Simulation summary

Cu₂O (copper(I) oxide) (space group Pn3̄m), uniaxial [110] strain of +1.5%; HSE06; calculated smallest direct gap: 2.062 eV; vs experiment: unstrained Cu2O (Pn-3m): band gap 2.2 eV (direct)
CaIr₂Ti₂ (space group I4/mmm); optB88-vdW; atomic volume: 19.5 A^3/atom